DFT results

Ru (space group P6_3/mmc), F-S pair, with F off-centre on a vacant Ru site and S on the Ru site,, 96-site supercell, 2.58 Å apart, on lattice sites 2.65 Å apart, sharing no host neighbours, F beside 2 Ru; r²SCAN; shortest S-Ru distance: 2.32 Å; displacement of S off the lattice site: 0.58 Å